Calculated properties

Q: What does r²SCAN+U give for brownmillerite Ca2MnGaO5 in #46?
A: The Ca 3d projected DOS at the Fermi level (states/eV per Ca atom) is 0.002, the Mn 3d projected DOS at the Fermi level (states/eV per Mn atom) is 0.26, the Ga 4s projected DOS at the Fermi level (states/eV per Ga atom) is 0.001, the Ga 4p projected DOS at the Fermi level (states/eV per Ga atom) is 0.004 and the O 2p projected DOS at the Fermi level (states/eV per O atom) is 0.053.

Q: What does DFT-r2SCAN give for orthorhombic ScCo2SiC in #63?
A: The bulk modulus K is 196 GPa.

Q: What does r²SCAN+rVV10 give for triclinic C16H12Br2N4O2 in #2?
A: The E_f is -0.04 eV atom⁻¹.

Q: What does r²SCAN+rVV10 give for Ruddlesden-Popper Ba4Zr3S10 in #139?
A: The avg. Bader charge (Ba) is 1.55 e, the avg. Bader charge (Zr) is 2.20 e and the avg. Bader charge (S) is -1.28 e.

Q: What does DFT-r2SCAN give for orthorhombic SrNiRhAl5 in #44?
A: The G is 48.5 GPa, the Young modulus is 121 GPa, the Poisson's ratio σ is 0.25, the calculated density is 4.42 g/cc, the B is 78.7 GPa and the universal elastic anisotropy index is 0.35.

Q: What does DFT-r2SCAN give for Sr3Au4P2 in C2/m?
A: The Vzz(P) is -5.69 ×10²¹ V/m² and the P-site field-gradient asymmetry parameter is 0.26.

Task: estimate the DFT-r2SCAN result for orthorhombic Mg5Pd6As in #65.
Answer: Pd 4d orbital occupancy per atom 9.6, mean energy of the filled palladium 4d states measured from the Fermi level -3.24 eV, As 4s orbital occupancy per atom 1.7, mean energy of the filled arsenic 4s states measured from the Fermi level -11.47 eV, As 4p orbital occupancy per atom 3.9 and mean energy of the filled arsenic 4p states measured from the Fermi level -4.27 eV

Q: What does DFT-r2SCAN give for orthorhombic Sc3AuC in #74?
A: The absorption cross section per unit volume of a small sphere in water from 400 to 700 nm is 15 μm²/μm³ and the absorption cross section per unit volume of a small sphere in water from 700 to 1350 nm is 7.7 μm²/μm³.

Q: What does r²SCAN+rVV10 give for monoclinic C4H8GeO8 in #14?
A: The NN H–O separation is 1.01 angstrom, the NN H–C separation is 1.09 angstrom, the NN C–O separation is 1.23 angstrom and the NN Ge–O separation is 1.84 angstrom.

Q: What does DFT-r2SCAN give for orthorhombic Mn5Fe5Si6 in #38?
A: The shortest Fe–Fe distance is 2.34 angstrom, the NN Fe–Si separation is 2.35 angstrom and the NN Mn–Si separation is 2.40 angstrom.

Task: estimate the r²SCAN+rVV10 result for trigonal LiCdScBr6 in #163.
Answer: energy above the convex hull 32 meV atom⁻¹, energy of cohesion 3.36 eV atom⁻¹ and calculated density 4.38 g/cc

Task: estimate the DFT-r2SCAN result for Fe2RhPd3 in Cmmm.
Answer: real permittivity ε′ at 633 nm -9.4 and Im(ε) at 633 nm 30

Task: estimate the r²SCAN+rVV10 result for Ag2PoSe3 in C2/c.
Answer: interband ε2 at 0.5 eV 28, interband ε2 at 0.75 eV 41, interband ε2 at 1 eV 46, interband ε2 at 1.25 eV 41, interband ε2 at 1.5 eV 36 and interband ε2 at 2 eV 32

Task: estimate the r²SCAN shifted to the HSE06 gap result for rhombohedral KLu(SO4)2 in #148.
Answer: direct absorption onset at α = 1 μm⁻¹ 8.22 eV, calculated optical absorption onset relative to Eg 0.38 eV, direct absorption onset at α = 10 μm⁻¹ 8.31 eV, direct contribution to the absorption coefficient at 589 nm 0.00 per μm and limiting efficiency of a 0.5-micrometre-thick solar cell based on the direct absorption spectrum 0.0 %

Q: What does DFT-r2SCAN give for rhombohedral GaHf4S8 in #166?
A: The unscreened plasma frequency is 2.16 eV, the Fermi-surface rms average of vF is 3.66 ×10⁵ m/s, the interconnect figure of merit ρλ is 40.0 ×10⁻¹⁶ Ω m², the ωp,min is 0.44 eV, the maximum plasma frequency is 2.63 eV and the electrical resistivity times electron mean free path (ρ·λ) for transport along the best axis is 27.1 ×10⁻¹⁶ Ω m².

Task: estimate the DFT-r2SCAN result for tetragonal Eu2ZnSi2O7 in #113.
Answer: Eu 5d projected DOS at the Fermi level (states/eV per Eu atom) 0.001, Eu 4f projected DOS at the Fermi level (states/eV per Eu atom) 0.30, Zn 3d projected DOS at the Fermi level (states/eV per Zn atom) 0.00, Si 3p projected DOS at the Fermi level (states/eV per Si atom) 0.00 and O 2p projected DOS at the Fermi level (states/eV per O atom) 0.001